V_O with added H near the a-HfO₂/a-SiO₂ interface, a-SiO₂ side of interface 1, d = 0.8 Å by HISS (remark: one site in one model; a nearby site is lower; a lower state of another sort isn't counted; the passivant doesn't stay bonded at the defect; not checked against measurements) => detachment energy of hydrogen as a free atom when the Fermi level lies at the valence band edge of amorphous HfO₂ 5.46 eV